DFT results

r²SCAN predicts that AgCuPO₄ in #14 has a mean Bader charge (Ag) of 0.73 e, a mean Bader charge (Cu) of 1.27 e, a mean Bader charge (P) of 3.86 e and a mean Bader charge (O) of -1.46 e.

r²SCAN gives NaBiCrMoO₈ in #82 a mean Bader charge (Na) of 0.91 e, a mean Bader charge (Bi) of 2.17 e, a mean Bader charge (Cr) of 2.21 e, a mean Bader charge (Mo) of 2.75 e and a mean Bader charge (O) of -1.00 e.

r2SCAN+U gives LiTl3Cr2Cl9 in P-3m1 a mean Bader charge (Li) of 0.92 e, a mean Bader charge (Tl) of 0.80 e, a mean Bader charge (Cr) of 1.56 e and a mean Bader charge (Cl) of -0.72 e.

r²SCAN predicts that Ba₂CmO₄ in #55 has a mean Bader charge (Ba) of 1.53 e, a mean Bader charge (Cm) of 2.22 e and a mean Bader charge (O) of -1.32 e.